Simulation summary

tetragonal P42/nmc HfO2, clamped to the polar phase's (101) plane at +2% biaxial strain, in its own lowest orientation / r²SCAN+rVV10 (remark: the tetragonal cell is distorted, and is tetragonal only on average) / density: 10.473 g/cm³ / effective polar phonon frequency: 226 cm-1
amorphous In-Ga-Zn oxide (In:Ga:Zn = 4:2:3), Zn atom (neighbours O at 1.92, 1.94 and 1.96 Å; H at 1.70 Å; nearest metal Ga at 2.95 Å; 1.7 Å from the defect) at an O vacancy holding one H (charge -1; as H on metal; the missing O was bonded to 2 In and 1 Zn; nearest metals In at 1.7 Å, In at 2.1 Å, Zn at 2.1 Å, In at 3.4 Å and In at 3.5 Å) / HSE06 ΔSCF on r²SCAN geometries (remark: not checked against measurements; a learned potential made the glass; metals trap two of the electrons, and in HSE06 such forms are almost never as stable as charge +1; without the cell's charged background, about 0.2 eV higher per unit of positive charge) / core-level Zn 2p binding-energy shift (relative to its element's mean in the defect-free film): -0.29 eV
glassy InGaZnO4, O atom (neighbours In at 2.10 Å (which has 5 O), In at 2.12 Å (5 O), In at 2.13 Å (5 O); 2.85 Å from the defect) at an O vacancy (charge +2; the missing O was bonded to 1 In, 1 Ga and 1 Zn; nearest metals Zn at 2.3 Å, In at 2.6 Å, Ga at 2.7 Å, Zn at 3.2 Å and In at 3.4 Å), 1 eV broadening, energy scale calibrated to ZnO's measured peak / r²SCAN with half a core hole (remark: such values missed their lab check; a learned potential made the glass) / onset of the O K-edge absorption (where the cross-section reaches 0.25 Mb): 531.15 eV / centroid of the O K-edge absorption (over 528 to 548 eV): 538.38 eV / peak energy of the O K-edge absorption (1st of 3 peaks): 532.9 eV / peak energy of the O K-edge absorption (2nd of 3 peaks): 539.6 eV / peak energy of the O K-edge absorption (3rd of 3 peaks): 542.8 eV
3R-moly disulfide [R3m], interstitial carbon atom, with the pure elements as reservoirs / r²SCAN+rVV10 with HSE06 band edges (remark: a lower state may be missing; not checked against measurements) / formation energy with Fermi level in mid gap: 3.88 eV / most stable charge with Fermi level in mid gap: 0.00 e